1. lead zirconate titanate 50/50 in R3m, Ni_Ti center: r2SCAN with HSE06 band edges number of singly occupied orbitals in the +2 charge state 0.00, number of singly occupied orbitals in the 0 charge state 0.00, number of singly occupied orbitals in the -1 charge state 1, number of singly occupied orbitals in the -2 charge state 2, number of singly occupied orbitals in the -4 charge state 0.00